| Formula | Symmetry | System | Theory | Remark | Result |
|---|---|---|---|---|---|
| gas-phase reaction MoO2Br2 + SiH3NHSiH3 → MoO2(N(SiH3)2)Br + HBr | - | second reactant: a molecular model of an imide bridge; surface modeled: silicon nitride | transition-state theory with Eckart tunneling on CCSD(T)//ωB97X-D3(BJ) | not checked against measurements; its basis overbinds saddles with such heavy atoms, so the barrier is probably too low | log10 of the high-pressure-limit rate constant (cm³ molecule⁻¹ s⁻¹) at 100 °C -24.7; log10 of the high-pressure-limit rate constant (cm³ molecule⁻¹ s⁻¹) at 200 °C -22.7; log10 of the high-pressure-limit rate constant (cm³ molecule⁻¹ s⁻¹) at 300 °C -21.4; log10 of the high-pressure-limit rate constant (cm³ molecule⁻¹ s⁻¹) at 400 °C -20.5 |
| Cu | Fm-3m | interstitial B, in the lowest form on its migration path | RPBE | the same calculation in PBEsol missed its lab check | relaxation volume 10.3 Å³ |
| pristine Mo(110) | - | Cl atom (in ClMoO2; bonded to Mo) of reacted MoO2Cl2 (split into ClMo (on Mo), 2 × O (on Mo) and Cl (on Mo)), adsorbed at a surface density of 0.89 × 10¹⁴ per cm² | r²SCAN+rVV10 | other products may be lower | d_Cl-Mo 2.30 Å; vertical position with respect to the top non-H surface atom prior to adsorption 4.1 Å |
| the reactant complex of the gas-phase reaction MoOF4 + cyclo[NHSiH2NHSiH2] → Mo(cyclo[NSiH2NHSiH2])(OH)F4 | - | singlet; second reactant: a molecular model of a silazane ring of two Si; surface modeled: silicon nitride | PW6B95-D3(BJ)//ωB97X-D3(BJ) | not checked against measurements; a structure keeps a stray imaginary mode | enthalpy relative to the separated reactants at 298 K -43.7 kJ mol⁻¹ |